Computed values

r2SCAN+U gives Hg₂TiO₄ (space group Fddd, #70) a volumetric mass density of 7.73 g/cm³ and a decomposition energy ΔEd (compound minus competing phases) of 70 meV/atom.
DFT (r2SCAN) predicts that WMo3Re4 (space group Pmm2) has a volumetric mass density of 16.47 g/cm³, a decomposition energy ΔEd (compound minus competing phases) of 47 meV/atom, a cohesive energy per atom of 6.85 eV atom⁻¹ and a density of states at the Fermi level of 0.89 per eV per atom.
DFT (r2SCAN) gives SrTi₂SnO₆ (space group R32, #155) a volumetric mass density of 5.54 g/cm³ and a cohesive energy per atom of 6.05 eV atom⁻¹.
r2SCAN+rVV10 gives K₄Ba₃Bi₇O₂₁ (space group R3̄m, #166) a volumetric mass density of 7.35 g/cm³, a decomposition energy ΔEd (compound minus competing phases) of 0 meV/atom, a cohesive energy per atom of 4.19 eV atom⁻¹ and a density of states at the Fermi level of 0.06 per eV per atom.
DFT (r2SCAN) predicts that Ca₃FeN₃ (space group P6₃/m, #176) has a volumetric mass density of 3.28 g/cm³, a decomposition energy ΔEd (compound minus competing phases) of -17 meV/atom and a cohesive energy per atom of 4.54 eV atom⁻¹.
DFT (r2SCAN) predicts that Na4Ca4Mn8Sn3Sb5 (space group Pmm2) has a volumetric mass density of 4.64 g/cm³, a decomposition energy ΔEd (compound minus competing phases) of 23 meV/atom, a cohesive energy per atom of 3.08 eV atom⁻¹ and a density of states at the Fermi level of 0.34 per eV per atom.
DFT (PBEsol) gives PtIr2O6 (space group P42/mnm) a volumetric mass density of 11.74 g/cm³ and a density of states at the Fermi level of 0.61 per eV per atom.
r2SCAN+rVV10 predicts that Ti3Ru3As2P (space group P-62m) has a volumetric mass density of 8.09 g/cm³, a decomposition energy ΔEd (compound minus competing phases) of 5 meV/atom, a cohesive energy per atom of 5.86 eV atom⁻¹ and a density of states at the Fermi level of 0.81 per eV per atom.
DFT (r2SCAN) predicts that BeGa₂O₄ (space group R3̄, #148) has a volumetric mass density of 4.51 g/cm³, a decomposition energy ΔEd (compound minus competing phases) of 16 meV/atom and a cohesive energy per atom of 5.27 eV atom⁻¹.
r2SCAN+rVV10 gives PbSb2O6-type SrSb2O6 (space group P-31m) a volumetric mass density of 5.49 g/cm³ and a cohesive energy per atom of 4.87 eV atom⁻¹.
DFT (r2SCAN) predicts that AgCuRh2O4 (space group R-3m) has a volumetric mass density of 7.49 g/cm³, a decomposition energy ΔEd (compound minus competing phases) of 3 meV/atom and a cohesive energy per atom of 4.39 eV atom⁻¹.
DFT (r2SCAN) predicts that MgSc₃CrZr₃N₈ (space group P2/m, #10) has a volumetric mass density of 5.51 g/cm³, a decomposition energy ΔEd (compound minus competing phases) of 54 meV/atom, a cohesive energy per atom of 6.33 eV atom⁻¹ and a density of states at the Fermi level of 0.15 per eV per atom.
Experimentally, Ba3Cr2O8 (hexagonal, R-3m) has a density of 5.25 g/cm³ (298 K). r2SCAN+U gives Ba₃Cr₂O₈ (space group C2/c, #15) a volumetric mass density of 5.24 g/cm³ and a decomposition energy ΔEd (compound minus competing phases) of -34 meV/atom.
r2SCAN+U predicts that FeVO3 (space group R-3) has a volumetric mass density of 5.07 g/cm³ and a decomposition energy ΔEd (compound minus competing phases) of -1 meV/atom.
DFT (r2SCAN) gives TiVC₂ (space group Fd3̄m, #227) a volumetric mass density of 5.39 g/cm³, a decomposition energy ΔEd (compound minus competing phases) of 24 meV/atom, a cohesive energy per atom of 6.91 eV atom⁻¹ and a density of states at the Fermi level of 0.37 per eV per atom.
DFT (r2SCAN) predicts that Bi7Ga2O11 (space group Aem2) has a volumetric mass density of 8.63 g/cm³, a decomposition energy ΔEd (compound minus competing phases) of 75 meV/atom, a cohesive energy per atom of 3.93 eV atom⁻¹ and a density of states at the Fermi level of 0.09 per eV per atom.
r2SCAN+rVV10 gives InGa₂N₃ (space group Imm2, #44) a volumetric mass density of 6.53 g/cm³, a decomposition energy ΔEd (compound minus competing phases) of 36 meV/atom and a cohesive energy per atom of 4.34 eV atom⁻¹.
DFT (r2SCAN) predicts that Ra₂Pd₂Au (space group Cmcm, #63) has a volumetric mass density of 9.38 g/cm³, a decomposition energy ΔEd (compound minus competing phases) of 23 meV/atom, a cohesive energy per atom of 3.48 eV atom⁻¹ and a density of states at the Fermi level of 0.38 per eV per atom.
r2SCAN+rVV10 gives Cs₂Nb(O₂)F₅ (space group Fmm2, #42) a volumetric mass density of 3.99 g/cm³, a decomposition energy ΔEd (compound minus competing phases) of 75 meV/atom and a cohesive energy per atom of 4.75 eV atom⁻¹.
DFT (r2SCAN) gives HfTaMoTc (space group F4̄3m, #216) a volumetric mass density of 13.63 g/cm³, a decomposition energy ΔEd (compound minus competing phases) of 67 meV/atom, a cohesive energy per atom of 6.85 eV atom⁻¹ and a density of states at the Fermi level of 0.71 per eV per atom.
r2SCAN+rVV10 predicts that KSrP (space group P4/nmm, #129) has a volumetric mass density of 2.47 g/cm³, a decomposition energy ΔEd (compound minus competing phases) of 60 meV/atom and a cohesive energy per atom of 3.01 eV atom⁻¹.
r2SCAN+rVV10 gives NF3 (space group F23) a volumetric mass density of 1.34 g/cm³, a decomposition energy ΔEd (compound minus competing phases) of 34 meV/atom and a cohesive energy per atom of 2.40 eV atom⁻¹.
r2SCAN+U predicts that NaCuO₂ (space group Cmcm, #63) has a volumetric mass density of 4.33 g/cm³ and a decomposition energy ΔEd (compound minus competing phases) of 9 meV/atom.
r2SCAN+U predicts that MnTiO4 (space group I41md) has a volumetric mass density of 4.68 g/cm³ and a decomposition energy ΔEd (compound minus competing phases) of 21 meV/atom.
DFT (PBEsol) predicts that CoAl₂ (space group Fm3̄m, #225) has a volumetric mass density of 4.26 g/cm³, a decomposition energy ΔEd (compound minus competing phases) of 225 meV/atom and a density of states at the Fermi level of 0.65 per eV per atom.
DFT (r2SCAN) predicts that LiMo3N4 (space group Pc) has a volumetric mass density of 7.51 g/cm³, a decomposition energy ΔEd (compound minus competing phases) of 25 meV/atom and a cohesive energy per atom of 5.41 eV atom⁻¹.
DFT (r2SCAN) predicts that cubic perovskite SrTaO₃ (space group Pm3̄m, #221) has a volumetric mass density of 8.02 g/cm³, a decomposition energy ΔEd (compound minus competing phases) of 74 meV/atom, a cohesive energy per atom of 6.78 eV atom⁻¹ and a density of states at the Fermi level of 0.22 per eV per atom.
r2SCAN+rVV10 gives TlHg₃Cd₃GeAs₃S₁₂ (space group R3, #146) a volumetric mass density of 5.20 g/cm³, a decomposition energy ΔEd (compound minus competing phases) of 52 meV/atom and a cohesive energy per atom of 2.91 eV atom⁻¹.
DFT (r2SCAN) predicts that CsRbCdSiSe4 (space group Pca21) has a volumetric mass density of 4.32 g/cm³, a decomposition energy ΔEd (compound minus competing phases) of 34 meV/atom and a cohesive energy per atom of 3.20 eV atom⁻¹.
r2SCAN+rVV10 gives CaGe₅P₆Se₁₇S (space group Pc, #7) a volumetric mass density of 4.35 g/cm³, a decomposition energy ΔEd (compound minus competing phases) of 51 meV/atom and a cohesive energy per atom of 3.41 eV atom⁻¹.
DFT (r2SCAN) predicts that KZn₁₂Al (space group Fm3̄c, #226) has a volumetric mass density of 6.24 g/cm³, a decomposition energy ΔEd (compound minus competing phases) of 14 meV/atom, a cohesive energy per atom of 1.66 eV atom⁻¹ and a density of states at the Fermi level of 0.25 per eV per atom.
DFT (r2SCAN) gives Ca₂Pd₆B (space group Fm3̄m, #225) a volumetric mass density of 8.46 g/cm³, a decomposition energy ΔEd (compound minus competing phases) of -86 meV/atom, a cohesive energy per atom of 4.58 eV atom⁻¹ and a density of states at the Fermi level of 0.21 per eV per atom.